When the reaction O-[C5H13O2Si]* + HfCl4 → O-HfCl3* + [C5H13O2Si]Cl* at a full inhibitor layer of trimethoxy(propyl)silane (bound by Si(nPr)(OMe)3 + H* → SiC5H13O2* + CH4O; 2.0 per nm²), less one molecule per cell, on amorphous TiO2 with 4.1 OH/nm² (1.46 nm² cell) is calculated with rev-vdW-DF2//r²SCAN+rVV10 (remark: not checked against measurements; one patch of a glass that a learned potential made), the energy of the transition state with respect to the separated reactants is -0.21 eV and the reaction barrier from the adsorbed state is 1.29 eV.

We ran optB88-vdW//r²SCAN+rVV10 on the reaction [C6H6N]* + MoO2Cl2 → Cl* + [C6H6N]MoO2Cl at a full inhibitor layer of aniline (bound by aniline + OH* → C6H6N* + H2O; 3.9 per nm²), less one molecule per cell, on amorphous Ta2O5 with 4.7 OH/nm² (1.27 nm² cell) (remark: not checked against measurements; one patch of a glass that a learned potential made; the slab has a lower form) and found that its energy of the transition state with respect to the separated reactants is -0.12 eV, its reaction barrier from the adsorbed state is 0.58 eV and its net reaction energy with reactants and products at infinite separation is 0.39 eV.

When the reaction [C4H10O3P]* + MoO2Cl2 → Cl* + [C4H10O3P]MoO2Cl* at a full inhibitor layer of butylphosphonic acid (bound by BuPO3H2 → PC4H10O3* + ½ H2; 5.4 per nm²), less one molecule per cell, on bare Cu(111) (1.48 nm² cell) is calculated with rev-vdW-DF2//r²SCAN+rVV10 (remark: not checked against measurements; the reference layer relaxed to a lower form; the top may be a constrained point on the way into the layer), the energy of the transition state with respect to the separated reactants is 0.24 eV.

When the reaction Mo(NMe2)4 → Mo(NMe2)3* + NMe2* (Mo(NMe2)4 = tetrakis(dimethylamido)molybdenum) at a full inhibitor layer of butanethiol (bound by BuSH → C4H9S* + ½ H2; 5.9 per nm²) on bare (110) face of molybdenum (1.54 nm² cell) is calculated with rev-vdW-DF2//r²SCAN+rVV10 (remark: not checked against measurements; a surface atom is drawn up, over an unknown barrier; from a constrained structure, not a true saddle), the energy of the transition state with respect to the separated reactants is 7.25 eV, the reaction barrier from the adsorbed state is 7.66 eV and the transition-state energy difference between the inhibited and uninhibited surfaces (inhibited − uninhibited, each at its best site) is 11.10 eV.

We ran r²SCAN+rVV10 on the reaction [C2H3O2]* + Ru(EtCp)2 → EtCp* + [C2H3O2]Ru(EtCp) (Ru(EtCp)2 = bis(ethylcyclopentadienyl)ruthenium) at a full inhibitor layer of acetic acid (bound by AcOH + OH* → C2H3O2* + H2O; 0.7 per nm²) on methylated a-SiO2 slab modeling SiOCH, bearing 2.8 Si-CH3 groups and 1.4 OH groups per nm² (1.45 nm² cell) (remark: not checked against measurements; a higher saddle may lie on the way; from a constrained structure, not a true saddle; one patch of a glass that a learned potential made; the slab may have a lower form) and found that its energy of the transition state with respect to the separated reactants is 2.39 eV and its reaction barrier from the adsorbed state is 3.08 eV.

When the reaction Ru(EtCp)2 → C14H17Ru* + H* (by C-H scission; Ru(EtCp)2 = bis(ethylcyclopentadienyl)ruthenium) at a full inhibitor layer of chlorotrimethylsilane (bound by SiMe3Cl → SiC3H8Cl* + ½ H2; 1.9 per nm²), less one molecule per cell, on bare (0001) face of ruthenium (1.57 nm² cell) is calculated with rev-vdW-DF2//r²SCAN+rVV10 (remark: not checked against measurements; an unconfirmed saddle; the inhibitors move aside, over an unknown barrier; the reference layer relaxed to a lower form), the energy of the transition state with respect to the separated reactants is -0.89 eV, the reaction barrier from the adsorbed state is 0.51 eV and the transition-state energy difference between the inhibited and uninhibited surfaces (inhibited − uninhibited, each at its best site) is 0.95 eV.

We ran optB88-vdW//r²SCAN+rVV10 on the reaction N-H* + MoCl5 → N-MoCl4* + HCl at a full inhibitor layer of CF3C2H4SH (bound by CF3C2H4SH + NH2* → C3H4SF3* + NH3; 3.4 per nm²), less one molecule per cell, on non-crystalline Si3N4 with 4.3 surface NH2 and 4.3 surface NH per square nanometer (1.16 nm² cell) (remark: not checked against measurements; from a constrained structure, not a true saddle; its edge-sharing tetrahedra may be unusually reactive; one patch of a glass that a learned potential made; the reference layer relaxed to a lower form; the slab has a lower form) and found that its energy of the transition state with respect to the separated reactants is -0.31 eV, its reaction barrier from the adsorbed state is 0.92 eV and its transition-state energy difference between the inhibited and uninhibited surfaces (inhibited − uninhibited, each at its best site) is 0.71 eV.

When the reaction O-H* + MoO2Cl2 → O-MoO2Cl* + HCl at a full inhibitor layer of aniline (bound by aniline + OH* → C6H6N* + H2O; 4.5 per nm²) on amorphous Al2O3 with 7.2 OH/nm² (1.11 nm² cell) is calculated with rev-vdW-DF2//r²SCAN+rVV10 (remark: not checked against measurements; an unconfirmed saddle; one patch of a glass that a learned potential made; the slab has a lower form), the energy of the transition state with respect to the separated reactants is 1.67 eV and the reaction barrier from the adsorbed state is 1.93 eV.

We ran HSE06-D3(BJ)//r²SCAN+rVV10 on the reaction O-H* + Hf(MeCp)2Me(OMe) → O-Hf(MeCp)2(OMe)* + CH4 (Hf(MeCp)2Me(OMe) = methoxo(methyl)bis(methylcyclopentadienyl)hafnium) at a full inhibitor layer of acetic acid (bound by AcOH + OH* → C2H3O2* + H2O; 6.7 per nm²), less one molecule per cell, on amorphous HfO2 with 6.7 OH/nm² (1.19 nm² cell) (remark: not checked against measurements; a lower path may exist; a spectator ligand has slipped on or left its metal; a surface atom is drawn up, over an unknown barrier; an unconfirmed saddle; one patch of a glass that a learned potential made) and found that its energy of the transition state with respect to the separated reactants is 1.10 eV, its reaction barrier from the adsorbed state is 1.94 eV and its transition-state energy difference between the inhibited and uninhibited surfaces (inhibited − uninhibited, each at its best site) is 1.76 eV.

When the reaction HfCp(NMe2)3 → Hf(C5H5)(NMe2)2* + NMe2* (HfCp(NMe2)3 = (cyclopentadienyl)tris(dimethylamido)hafnium) at a full inhibitor layer of hexanethiol (bound by HexSH → C6H13S* + ½ H2; 6.1 per nm²), less one molecule per cell, on bare (110) face of tungsten (1.48 nm² cell) is calculated with rev-vdW-DF2//r²SCAN+rVV10 (remark: not checked against measurements; from a constrained structure, not a true saddle; the inhibitors move aside, over an unknown barrier; the reference layer relaxed to a lower form), the energy of the transition state with respect to the separated reactants is 8.53 eV, the reaction barrier from the adsorbed state is 9.22 eV and the transition-state energy difference between the inhibited and uninhibited surfaces (inhibited − uninhibited, each at its best site) is 10.91 eV.

We ran optB88-vdW//r²SCAN+rVV10 on the reaction O-H* + MoCl5 → O-MoCl4* + HCl at a full inhibitor layer of ethanol (bound by EtOH + OH* → C2H5O* + H2O; 3.4 per nm²), less one molecule per cell, on a-MoO3 with 4.1 OH/nm² (Mo native oxide model) (1.46 nm² cell) (remark: not checked against measurements; a structure isn't fully relaxed; from a constrained structure, not a true saddle; its electronic state is in doubt; one patch of a glass that a learned potential made; the top may be a constrained point on the way into the layer) and found that its energy of the transition state with respect to the separated reactants is -1.12 eV, its reaction barrier from the adsorbed state is 0.45 eV and its transition-state energy difference between the inhibited and uninhibited surfaces (inhibited − uninhibited, each at its best site) is -0.68 eV.

We ran rev-vdW-DF2//r²SCAN+rVV10 on the reaction Ru(EtCp)2 → C14H17Ru* + H* (by C-H scission, and then H2O leaves to the gas; Ru(EtCp)2 = bis(ethylcyclopentadienyl)ruthenium) at a full inhibitor layer of acetic acid (bound by AcOH + OH* → C2H3O2* + H2O; 5.6 per nm²), less one molecule per cell, on Cu2O(100) with 5.6 bridging OH per 100 Å² (model for the native oxide on copper) (1.43 nm² cell) (remark: not checked against measurements) and found that its energy of the transition state with respect to the separated reactants is 1.36 eV, its reaction barrier from the adsorbed state is 1.96 eV, its transition-state energy difference between the inhibited and uninhibited surfaces (inhibited − uninhibited, each at its best site) is 0.65 eV, its energy of the adsorbed products relative to the separated reactants is 0.81 eV and its net reaction energy with reactants and products at infinite separation is 1.73 eV.

We ran optB88-vdW//r²SCAN+rVV10 on the reaction Hf(NMe2)4 → C8H23HfN4* + H* (by C-H scission; Hf(NMe2)4 = tetrakis(dimethylamido)hafnium) at a full inhibitor layer of trimethoxy(propyl)silane (bound by Si(nPr)(OMe)3 → SiC6H15O3* + ½ H2; 1.8 per nm²) on bare (111) face of platinum (1.67 nm² cell) (remark: not checked against measurements) and found that its energy of the transition state with respect to the separated reactants is -0.37 eV, its reaction barrier from the adsorbed state is 0.63 eV, its transition-state energy difference between the inhibited and uninhibited surfaces (inhibited − uninhibited, each at its best site) is 2.54 eV and its energy of the adsorbed products relative to the separated reactants is -1.44 eV.

When the reaction Sc-O + H2O → Sc-OH + H-O of one molecule with one Sc-O bond in amorphous Sc2O3 (at one 2.14 Å bond picked as typical, with the attacked Sc bonded to 6 O, and the leaving O to 4 Sc at angles of 97°, 98° and 118° to the bond) is calculated with rev-vdW-DF2 on r²SCAN+rVV10 geometries (remark: barely checked against measurements; a learned potential made the glass; other bonds change too; probably about 0.2 eV too low, to judge by coupled cluster on molecules; the search is unsure in glasses with a metal; the attacked bond doesn't fully break), the energy of the activated complex relative to the free gas and the bare glass is 1.77 eV and the reaction barrier measured from the molecule's most stable state beside the bond is 0.20 eV.

We ran r²SCAN+rVV10 on the reaction Si-OH + HCl → Si-Cl + H2O of one molecule with one Si-OH bond in amorphous SiO2 with one OH group to six Si (modelled as Si36O75H6) (at one 1.61 Å bond picked for a low transition state, with the attacked Si bonded to 4 O, and the leaving O to 1 H and 1 Si at an angle of 125° to the bond) (remark: barely checked against measurements; the glass is a bond-switching model; probably about 0.2 eV too low, to judge by coupled cluster on molecules; the highest of 2 saddles) and found that its energy of the activated complex relative to the free gas and the bare glass is 0.59 eV and its reaction barrier measured from the molecule's most stable state beside the bond is 0.91 eV.

We ran r²SCAN on r²SCAN+rVV10 geometries on the reaction Si-C + H2 → Si-H + H-C of one molecule with one Si-C bond in hydrogenated amorphous SiC with 42 atomic percent hydrogen (simulated as Si40C44H60) (at one 1.97 Å bond picked for a low transition state, with the attacked Si bonded to 3 C and 1 Si, and the leaving C to 2 H and 2 Si at angles of 103°, 110° and 130° to the bond) (remark: barely checked against measurements; the glass is a bond-switching model; other bonds change too; probably about 0.2 eV too low, to judge by coupled cluster on molecules) and found that its energy of the activated complex relative to the free gas and the bare glass is 1.99 eV and its reaction barrier measured from the molecule's most stable state beside the bond is 1.16 eV.